DFT-r2SCAN predicts that an O atom (bonded to 2 In and 1 Ga; 1.84 Å from the defect) at an O vacancy holding two H (charge +2; as one H on metal and a hydroxyl; the missing O was bonded to 3 Ga; nearest metals Ga at 1.6 Å, Ga at 2.1 Å, Ga at 2.7 Å, Ga at 2.9 Å and In at 3.4 Å) in amorphous InGaZnO4 (cooled at 3 K/ps) (remark: such values missed their lab check; a learned potential made the glass; includes a lasting rearrangement of the glass) has an oxygen-17 quadrupolar coupling C_Q of -5.23 MHz and a quadrupolar asymmetry parameter η_Q of 0.38.